Simulation summary

* BPSG (Si28B6P4O75 model, Si:B:P = 14:3:2), reaction P-O + HCl → P-Cl + H-O of one molecule with one P-O bond, reacting bond P–O, d = 1.57 Å, one site picked for a low TS, attacked P: 4 O neighbours, leaving O: 1 P, 1 Si neighbours at 151° to the bond, initial state with the molecule next to it: r2SCAN+rVV10 (remark: the glass is a bond-switching model) distance of the departing oxygen atom from the attacked phosphorus atom 1.55 Å, r(P_attacked–Cl_molecule) 3.61 Å, r(Cl_mol···H_transferred) 1.34 Å, O(leaving)–H(transferred) distance 3.86 Å